First-principles data

DFT-HSE06 gives Au on Si's site next to Se on Si's site in diamond cubic Si (Fd-3m) (charge +1, spin 1, about C3v symmetry, nucleus: Se with 3 Si at 2.42 to 2.43 Å and 1 Au at 2.74 Å, part of the defect, 2.74 Å from the atom with the most spin) (remark: the ground state is unsure; the isotropic part lacks core polarization; in a test radical the isotropic part was over 25% off the all-electron value) a smallest-magnitude principal value of the ⁷⁷Se hyperfine tensor of -14.7 MHz, an intermediate-magnitude principal value of the ⁷⁷Se hyperfine tensor of -14.7 MHz and a largest-magnitude principal Se-77 HFCC of -21.2 MHz.